Calculated properties

Compound; Space group; Method; Result
FePt4Pd; P4/mmm; EAM (force field); "G_Hill 64.79 GPa; Young's modulus E in the Hill approximation 178.9 GPa; elastic stiffness c11 376.8 GPa; elastic stiffness c12 197.3 GPa; elastic stiffness c13 221.9 GPa; elastic stiffness c33 260.0 GPa"
SnBa3Cl2; #71; PET-OMat-S (machine-learned potential); "G_Hill 10.04 GPa; Young's modulus E in the Hill approximation 25.45 GPa; Poisson's ratio ν_H in the Hill approximation 0.268; polycrystalline P-wave velocity 2.741 km/s; polycrystalline shear wave velocity 1.543 km/s; Debye temperature from elastic constants 150.1 K"
Cu2SiS2Se; Imm2; PBEsol; "G_Hill 35.13 GPa; Young's modulus E in the Hill approximation 92.92 GPa; Poisson's ratio ν_H in the Hill approximation 0.322; polycrystalline P-wave velocity 5.433 km/s; polycrystalline shear wave velocity 2.782 km/s"
PdRh5Y6; #65; PET-OMat-S (machine-learned potential); "G_Hill 37.60 GPa; Young's modulus E in the Hill approximation 100.5 GPa; Poisson's ratio ν_H in the Hill approximation 0.337; polycrystalline P-wave velocity 4.422 km/s; polycrystalline shear wave velocity 2.194 km/s; Debye temperature from elastic constants 268.1 K"